V_S + 2H defect close to the a-HfO2/1L-WS2 interface, 1.5 Å into the monolayer WS2 from interface 1 by HSE06+D3(BJ) (remark: one site in one model; its depth differs with its charge; this method missed its lab check) → isotropic HFCC (183W) of the atom with the largest spin population, charge state 0 -14.7 MHz